near-interface Ga vacancy in a pseudomorphic Al₀.₅Ga₀.₅N/GaN(0001) heterostructure, 1.0-Å depth in GaN relative to interface 1, (0001) (Ga-polar) GaN face adjoining Al₀.₅Ga₀.₅N, bonded to 4 N atoms by DFT-HSE06 (remark: one site in one model; this method missed its lab check) → isotropic N-14 hyperfine coupling of the atom with the most spin (charge state -1) 18.8 MHz